First-principles data

Crystal  System  Functional  Remark  Activation energy from the adsorbed state [eV]  Transition state energy E_TS referenced to the non-interacting reactants [eV]  Back-reaction barrier from the surface-bound products [eV]  Overall ΔE‡ including the desorption step (greatest rise from any state to any that follows it) [eV]
α-cristobalite SiO₂(101) at a hydroxyl coverage of 4.9 nm⁻² (one OH per silanol Si)  reaction O-GeCl3* + NH3 → O-GeCl2(NH2)* + HCl (co-reactant's ligand exchange; following O-H* + GeCl4 → O-GeCl3* + HCl; the grafted Ge is bonded to one O of the surface), 1.63 nm² surface cell  RPBE//r²SCAN+rVV10  r2SCAN+rVV10 missed its lab check on barriers  0.72  0.43  0.29  0.72